{"formula": "w-AlN", "case": "zirconium–scandium defect pair (Zr_Al–Sc_Al), charge 0, spin 1/2, about C1 symmetry, nucleus: Al with 4 N at 1.88 to 1.89 Å, 5.31 Å from the atom with the most spin", "xc": "r2SCAN on HSE06 geometries", "²⁷Al CQ [MHz]": 1.61, "Voronoi atomic spin population ρ [electrons]": 0.005}
{"formula": "α-Al2O3", "case": "scandium substituting for aluminum (Sc_Al), charge +1, spin 1/2, about C1 symmetry, nucleus: Al with 6 O at 1.82 to 1.99 Å, 1.86 Å from the atom with the most spin", "xc": "hybrid DFT (HSE06)", "²⁷Al CQ [MHz]": -2.78, "EFG asymmetry (Vxx − Vyy)/Vzz": 0.62, "Voronoi atomic spin population ρ [electrons]": -0.009, "spin-up minus spin-down s occupation in the atom's PAW sphere [electrons]": -0.003, "PAW-sphere p spin population of the atom [electrons]": -0.005, "d-orbital spin population in the atom's PAW sphere [electrons]": -0.002}